Simulation summary

HSE06 predicts that PbSb2F12 in Pa-3, cubic has a calculated minimum direct energy gap of 6.78 eV.